We ran DFT-r2SCAN on La2NiPt4Ga3 (P-4m2) and found that its bulk modulus B0 is 136 GPa.
We ran DFT-r2SCAN on monoclinic BaSr3Zr4O12 (#6) and found that its C11 is 271 GPa, its C12 is 105 GPa, its C13 is 107 GPa, its C22 is 277 GPa, its C23 is 90.2 GPa and its C33 is 272 GPa.